## MnFeSi (space group P-62m), (10-10) surface, ending in Mn over Si
r2SCAN results
surface energy σ: 2.27 J m⁻²

## C12H10N2O4SZn (space group C2/c), (011)-oriented surface, outermost layer H (out of CH3), subsurface N (out of HNO), CH (out of C2H), C (out of C2H), H, HO (out of HNO), CH2 (out of CH3) and H
r2SCAN+rVV10 results
surface energy σ: 0.45 J m⁻²